compound	case	method	Bader charge of O (mean over 2 atoms 2.1 Å from the defect's centre) [e]	Bader charge of O (mean over 3 atoms 2.2 Å from the defect's centre) [e]	Bader charge of O (one atom 2.3 Å from the defect's centre) [e]	Bader charge of O (one atom 2.4 Å from the defect's centre) [e]	Bader charge of Zr (one atom 3.4 Å from the defect's centre) [e]	Bader charge of Zr (mean over 5 atoms 3.5 Å from the defect's centre) [e]
m-ZrO₂	Pb atom occupying a Zr lattice site (Pb_Zr), charge state 0	r2SCAN	-1.23	-1.27	-1.31	-1.32	2.66	2.66